Simulation summary

monoclinic In3 S1 Se1 Te1 (Cm) (under 4.5 GPa) was studied in r2SCAN+D3(BJ), where its cell length a equals 19.66 Å, its unit-cell edge length b equals 3.954 Å, its lattice parameter c equals 9.340 Å, its volumetric mass density equals 5.909 g/cm3, its avg. NN distance r$_{NN}$ equals 2.588 Å and its min. In–1NN distance equals 2.487 Å. Within PBE+D4, AuCuO$_{2}$Rb$_{6}$ (No. 187) (+1.2% biaxial strain in the (0001) plane) is found to have a calculated bandgap of 1.0 eV.